* K4PdP2S8 (P-1, #2): r2SCAN+rVV10 theoretical band gap 1.9 eV
* Ag2CdSnSe2S2 (C2, #5): r2SCAN+rVV10 theoretical band gap 0.4 eV
* Ca11(CN2)2N6 (P42/mnm, #136): r2SCAN theoretical band gap 1.1 eV
* KCaBe2(BO3)2F (P-31c, #163): r2SCAN theoretical band gap 5.9 eV
* LiCuO2 (C2/m, #12): r2SCAN theoretical band gap 0.7 eV
* melilite-type Ca2ZnSi2O7: r2SCAN theoretical band gap 4.7 eV
* BaBi2Ga2O7 (C2, #5): r2SCAN theoretical band gap 3.4 eV
* Mg3CdSe4 (P-43m, #215): r2SCAN+rVV10 theoretical band gap 2.6 eV
* Ca5V3O12F (P-1): r2SCAN theoretical band gap 4.3 eV
* xenotime-type DyAsO4: r2SCAN (remark: 4f levels left out) theoretical band gap 4.8 eV
* MgHg4S5 (P3m1, #156): r2SCAN+rVV10 theoretical band gap 0.2 eV
* AgGaTeS (I212121, #24): r2SCAN+rVV10 theoretical band gap 1.1 eV
* CuGa2AsS2 (I-4m2, #119): r2SCAN theoretical band gap 0.4 eV
* BaSrZnP2 (Cmc21, #36): r2SCAN+rVV10 theoretical band gap 0.9 eV
* Ba2NiTeO6 (R-3m, #166): r2SCAN+U theoretical band gap 3.3 eV
* anorthite (CaAl2Si2O8) (P-1, #2): r2SCAN theoretical band gap 5.6 eV